Simulation summary

Cr2Co2Ni3Pt (space group Fmmm)
functional: DFT-PBEsol
remark: doubtful
CrCoPt₂–CrCoNi₂ mixing energy (P4/mmm endmembers as reference): 16.28 meV per atom
isotropic Poisson ratio (VRH): 0.250
isotropic aggregate VP: 6.106 km s⁻¹
S-wave velocity of the polycrystalline material: 3.523 km s⁻¹
Debye temperature from elastic wave velocities: 518.9 K